1. non-crystalline InGaZnO$_4$, Ga atom (bonded to 4 O; 3.20 Å from the defect) at an O vacancy holding one H (charge -1; as H on metal; the missing O was bonded to 3 In and 1 Zn; nearest metals Zn at 1.6 Å, In at 2.0 Å, In at 2.3 Å, In at 2.5 Å and Ga at 3.6 Å): HSE06 on r²SCAN geometries (remark: such values missed their lab check; a learned potential made the glass; metals trap two of the electrons, and in HSE06 such forms are almost never as stable as charge +1) nuclear quadrupole coupling constant C_Q of ⁷¹Ga -12.5 MHz